DFT results

When GaAl$_{3}$As$_{3}$Sb (Pmm2, orthorhombic) is calculated with PET-MAD-S 1.6 (machine-learned potential), the shear modulus (Hill average) is 36.18 GPa, the Young's modulus (Hill average) is 91.01 GPa, the Poisson's ratio (Hill average) is 0.258, the Vickers hardness (empirical estimate) is 5.464 GPa, the longitudinal speed of sound in a polycrystal is 5.127 km/s and the transverse speed of sound in a polycrystal is 2.929 km/s.

We ran MACE-MPA-0 (machine-learned potential) on SnGe4Si (P3m1) and found that its shear modulus (Hill average) is 30.35 GPa, its Young's modulus (Hill average) is 78.72 GPa, its elastic constant C11 is 108.2 GPa, its elastic constant C12 is 44.17 GPa, its elastic constant C13 is 39.39 GPa and its elastic constant C33 is 118.9 GPa.